Calculated properties

La2Rh3Zn (space group R-3m) by r²SCAN => formation energy -0.7 eV/atom